Computed values

According to DFT (PBE), the (11-20) face of rhombohedral Al5As2P3 (#160) (3.9 Å film) has an IP of 5.9 eV.